Computed values

When wz-CdSe (P6_3mc) with 2.78% I substitution on the Se sublattice, 4.9×10²⁰ cm⁻³ (ordered neutral dopants, r2SCAN+rVV10 lattice parameters of the pristine host, spin-orbit coupling neglected) is calculated with r2SCAN (remark: not checked against measurements), the band velocity renormalization v/v_undoped at the Fermi surface (corrected for Brillouin-zone folding) is 0.99, the unfolded spectral weight at the Fermi level is 99 %, the I-derived fraction of the band at the Fermi level EF is 1.2 % and the projected weight of the undoped band on the atom to be replaced, at the Fermi surface is 1.5 %.
We ran ωB97M-V//ωB97X-D3(BJ) on the reactant complex for gas-phase abstraction from Nb(CH3O)5 by OH to give Nb(CH3O)4(HCHO) and H2O (calculated as a doublet) (remark: not checked against measurements) and found that its relative enthalpy ΔH at 298 K (isolated reactants taken as zero) is -90.2 kJ/mol.
We ran r²SCAN + one-dimensional multiphonon theory with HSE06 coupling on a Cu_Ti center in rutile TiO2 (P42/mnm, #136) (N↑ − N↓ equivalent to 2 μB at q = -1 and 1 μB at q = -2) (remark: depends on the cell's size; the host also self-traps holes; from an extrapolated curve; other routes probably dominate; such values missed their lab check badly, and real capture can be far faster) and found that its σp (direct multiphonon, 300 K, q = -2) is 4.5e-18 cm².
When HfH2I2 + H2 → HfH3I + HI (gas-phase protonolysis) is calculated with ωB97X-D3(BJ), the length of the newly formed Hf–H bond in the first product is 1.84 angstrom, the Mayer bond order of the first product's new hafnium–hydrogen bond is 0.97, the first product's Hirshfeld charge on hafnium is 0.66 e, the d(H–I) of the new bond in the second product is 1.61 angstrom and the Mayer bond order of the new H-I bond in the second product is 0.99.
When a Sb_N center in wurtzite AlN (N↑ − N↓ equivalent to 0 μB at q = +6 and 1 μB at q = +5) is calculated with HISS (remark: one charge is never the lowest (negative U); an unsure charge correction; such values missed their lab check), the lattice relaxation energy in charge state +6, starting from the relaxed structure of charge state +5 is 1.17 eV, the Huang–Rhys factor in charge state +6, starting from the geometry of charge state +5 is 33, the ħω_eff, charge state q = +6, along the +6/+5 configuration coordinate is 31 meV, the lattice relaxation energy in charge state +5, starting from the relaxed structure of charge state +6 is 1.21 eV, the Huang–Rhys factor in charge state +5, starting from the geometry of charge state +6 is 34 and the ħω_eff, charge state q = +5, along the +6/+5 configuration coordinate is 31 meV.
When a Fe_Pb center in ordered PbZr0.5Ti0.5O3 (R3m, #160) (Wyckoff 3a site, 9-fold coordinated by O, mean neighbour distance 2.77 Å) is calculated with r2SCAN (remark: a lower state may be missing), the number of unpaired electrons (q = +3) is 3, the number of unpaired electrons (q = +2) is 4, the number of unpaired electrons (q = +1) is 3, the number of unpaired electrons (q = 0) is 4, the number of unpaired electrons (q = -1) is 3 and the number of unpaired electrons (q = -2) is 2.
We ran binary-encounter-Bethe (BEB) theory on Hartree-Fock orbitals with an ωB97M-V threshold on gaseous TiPh(OMe)3 (name: trimethoxo(phenyl)titanium) (remark: not checked against measurements) and found that its total cross section for ionization by electron impact at 10 eV is 0.633 Å², its total cross section for ionization by electron impact at 12 eV is 1.56 Å², its total cross section for ionization by electron impact at 15 eV is 4.08 Å², its total cross section for ionization by electron impact at 20 eV is 9.52 Å², its total cross section for ionization by electron impact at 30 eV is 18.4 Å² and its total cross section for ionization by electron impact at 50 eV is 26.2 Å².
We ran HSE06 on r²SCAN geometries on an O atom (bonded to 4 In; 2.94 Å from the defect) at an O vacancy (charge 0; the missing O was bonded to 3 In; nearest metals In at 1.6 Å, In at 2.0 Å, In at 2.4 Å, Zn at 3.1 Å and In at 3.5 Å) in amorphous In-Zn-O with In:Zn = 2:1 (remark: such values missed their lab check; a learned potential made the glass) and found that its ¹⁷O QCC (C_Q) is 2.33 MHz.
We ran rev-vdW-DF2 on Al(CH3)2Cl adsorbed on Al-terminated Al3Ta(110) precovered with 5.7 I per nm² (1.4 nm² of surface per periodic cell) and found that its minimum adsorbate–surface Cl–Al distance is 2.40 angstrom, its maximum Al–C bond distance in the adsorbate is 1.96 angstrom and its intramolecular Al–Cl bond length of the adsorbed species is 2.33 angstrom.
When the gas-phase oxygen transfer CoCl2 + N2O → CoOCl2 + N2 is calculated with PW6B95-D3(BJ)//ωB97X-D3(BJ) (remark: the same calculation in ωB97M-V missed its lab check on activation energies; a far lower saddle may exist), the transition-state enthalpy relative to the free reactants at 298 K for the quartet pathway is 148.3 kJ/mol.
We ran r2SCAN on H_i–As_B in cubic BAs (F-43m, #216) (charge 0, C3v symmetry, atom: the defect's H, with 1 As as neighbours) and found that its single-atom spring constant k_max along the stiffest direction with all other atoms clamped is 12.8 eV/Å², its second-largest eigenvalue of the single-atom Hessian (all other atoms frozen) is 3.76 eV/Å², its minimum principal value of the onsite force-constant tensor Φii (all other atoms clamped) is 3.76 eV/Å² and its H − D isotopic difference in harmonic zero-point vibrational energy (ZPVE) is 70 meV.
We ran r²SCAN+rVV10 on r²SCAN geometries on one impact of a neutral 5 eV H atom on initially bare Si(100), with buckled dimers (p(2×2)), after adding 10.2 Cl per nm² (incident along the normal, aimed at a point 0.1 Å from the highest Si atom, on a line that passes 1.85 Å from Cl 1.0 Å above the top and 0.10 Å from Si at the top, slab at 0 K, at the moment of the greatest force on the projectile) (remark: not checked against measurements; one trajectory, not a mean) and found that its potential energy with respect to the substrate at rest and the projectile at infinite separation is 4.72 eV.
We ran PBE0-D3(BJ)//ωB97X-D3(BJ) on the vapor-phase oxidative addition (OA) step Pt(CH2CHCH2)2 + HCl → PtH(CH2CHCH2)2Cl (remark: the same calculation in ωB97M-V missed its lab check on transition metals' reaction enthalpies; a species has a lower, rearranged form) and found that its 298 K reaction enthalpy is 13.0 kJ/mol.
We ran RPBE//rev-vdW-DF2 on CHCO on the (100) surface of rhodium (remark: the same calculation in rev-vdW-DF2 missed its lab check) and found that its formation energy w.r.t. CH4(g) + H2O(g) + H2(g) is 3.04 eV.
When an O atom (bonded to 1 In, 1 Ga and 2 Zn at 1.85 to 2.17 Å) (the higher in coupling of 2 such) in amorphous InGaZnO_x (In/Ga/Zn molar ratio 5/1/3) (no defects, quench #5) is calculated with HSE06 on r²SCAN geometries (remark: such values missed their lab check; a learned potential made the glass), the ¹⁷O QCC (C_Q) is -2.13 MHz.
When a Zn atom (bonded to 4 O; 2.44 Å from the defect) at interstitial H (charge +1; as a hydroxyl; nearest metals Ga at 2.4 Å, Zn at 2.4 Å, Zn at 2.5 Å, Ga at 2.6 Å and Zn at 2.7 Å) in amorphous Ga-Zn-O with Ga:Zn = 1:5 is calculated with r2SCAN (remark: not checked against measurements; a learned potential made the glass; without the cell's charged background, about 0.2 eV higher per unit of positive charge; with the core hole its sign may differ), the initial-state Zn 1s core-level shift (CLS) from the mean Zn binding energy in the defect-free film is 0.10 eV and the initial-state chemical shift of the Zn 1s XPS binding energy from the same atom's defect-free value is 0.16 eV.